DFT results

| Crystal | Symmetry | Case | Functional | Remark | Result |
|---|---|---|---|---|---|
| 4-layer stack of WSi2N4 in AbBcBbA BcCaCcB CaAbAaC AbBcBbA stacking | - | sites lettered from the bottom, anions in capitals | rev-vdW-DF2 | not checked against measurements | valence band maximum relative to the vacuum above -4.925 eV; conduction band minimum relative to the vacuum above -3.276 eV |
| c-Ge (Fd-3m) at a substitutional Bi doping level of 2.0×10²⁰ cm⁻³ (atomic fraction 0.463%) | - | periodic array of neutral dopants, at the undoped r2SCAN lattice, no spin-orbit coupling, conduction band edge taken at L | LAK on r²SCAN geometries | the same calculation in HSE06 missed its lab check | rise of the absorption edge (undoped host with as many electrons in rigid bands) 0.170 eV; optical effective mass (undoped host with as many electrons in rigid bands) 0.152 m_e; unscreened plasma energy (undoped host with as many electrons in rigid bands) 1.36 eV |
| indium gallium oxide (amorphous, 3 In per 1 Ga) | - | O atom (bonded to 4 In at 2.14 to 2.47 Å), defect-free, quenched sample 2 | r2SCAN | such values missed their lab check; a learned potential made the glass | quadrupole coupling C_Q of ¹⁷O -1.86 MHz; field-gradient asymmetry η 0.75 |
| adsorbate-free Rh(111) | - | C atom (bonded to H, 2 C and Mg; one of 5 alike) of intact adsorbed MgCp2, coverage 1.01 per nm² | RPBE ΔSCF on r²SCAN+rVV10 geometries | not checked against measurements; partly dissociated, with a bond stretched by over 18%; at best metastable, as a reacted form is lower; a charge-transfer final state, so the main line may lie higher | core-level C 1s binding-energy shift (relative to C bonded to H, 2 C and Mg in gaseous MgCp2, after adding the adsorbate-free surface's work function) -0.60 eV |
| amorphous MoO3 with 4.1 OH per nm² (a model of molybdenum's native oxide) | - | reaction [C2H5O]* + MoCl5 → Cl* + [C2H5O]MoCl4 at a full inhibitor layer of ethanol (bound by EtOH + OH* → C2H5O* + H2O; 3.4 per nm²), 1.46 nm² cell, gas at 10 Pa | transition-state theory on optB88-vdW//r²SCAN+rVV10 | not checked against measurements; from a constrained structure, not a true saddle; one patch of a glass that a learned potential made; the products lie above the transition state; with estimated vibrations | Arrhenius activation energy of the reaction from the adsorbed state (400 °C) 0.68 eV; log10 of the rate constant of the reaction from the adsorbed state in s⁻¹ (400 °C) 8.1; log10 of the reaction probability per collision (400 °C) 0.0 |
| HfO2 | Pca21 | Mg on Hf's site next to interstitial H, in its lowest form at each charge | HSE06 | not checked against measurements | relaxation volume (charge -1, Fermi level at the valence band top) 2.1 Å³; relaxation volume (charge -1, Fermi level at the conduction band bottom) 0.7 Å³; slope of the formation energy with tensile biaxial strain in the (001) plane (charge -1, Fermi level at the valence band top) -12 meV/%; slope of the formation energy with tensile strain under uniaxial stress along [100] (charge -1, Fermi level at the valence band top) 12 meV/% |
| isolated bromine adatom on an unsupported 2H-WS2 monolayer | - | - | HSE06 | such sites, shapes and spins missed their lab check | height of the Br atom above the sheet's outer atomic plane (charge 0) 2.65 Å; Bader charge of the Br atom (charge 0) -0.22 e; net spin moment (charge -1) 0.0 μB; distance from the Br atom to its nearest neighbour, S (charge -1) 3.24 Å; height of the Br atom above the sheet's outer atomic plane (charge -1) 2.69 Å; Bader charge of the Br atom (charge -1) -0.71 e |
| Al (aluminum) | Fm-3m | (211) facet, 15.5 Å slab, relaxed in the 1×1 cell, cut between atomic planes 0.81 Å apart, for the outermost Al atom | r2SCAN | - | outward displacement from the bulk site -0.09 Å; lateral displacement from the bulk site 0.04 Å; Bader charge -0.02 e; shortest Al-Al distance 2.769 Å |
| an isolated pair of neutral V and Ta atoms | - | lowest electronic state found, relative to the separate atoms | scalar-relativistic Hartree-Fock | not checked against measurements | interaction energy (0.7 Å apart) 646.7 eV; interaction energy (0.8 Å apart) 369.9 eV; interaction energy (0.9 Å apart) 216.2 eV |
| single gas-phase pair of neutral Y and Cs atoms | - | lowest electronic state found, relative to the separate atoms | scalar-relativistic CCSD(T) | not checked against measurements; less sure, as one determinant describes the pair poorly | interaction energy (2.4 Å apart) 2.472 eV; interaction energy (2.6 Å apart) 1.231 eV; interaction energy (2.8 Å apart) 0.588 eV |
| hydroxylated (111) surface of bixbyite-type Y2O3 with a bridging OH coverage of 3.1 nm⁻² | - | surface O atom (bonded to 2 Y, and to Hf of the adsorbate; 0.3 Å above the adsorbate-free surface's top heavy atom) beside the adsorbed product of the step O-H* + HfCl4 → O-HfCl3* + HCl, coverage 0.52 per nm² | r²SCAN on r²SCAN+rVV10 geometries | the product may have lower forms | Bader charge of O (ground state) -1.29 e; Bader charge of O (with the core hole, counting its charge) -0.78 e |
| a-Si3N4 with 4.3 NH2/nm² and 4.3 NH/nm² | - | reaction N-H* + MoO2Cl2 → N-MoO2Cl* + HCl at a full inhibitor layer of phenol (bound by phenol → C6H5O* + H*; 1.7 per nm²), less one molecule per cell,, 1.16 nm² cell | optB88-vdW//r²SCAN+rVV10 | not checked against measurements; its edge-sharing tetrahedra may be unusually reactive; one patch of a glass that a learned potential made; the slab has a lower form | transition-state energy (relative to the separated reactants) -0.61 eV; activation barrier (from the adsorbed state) 0.87 eV; reaction energy (from the separated reactants to the separated products) -0.34 eV |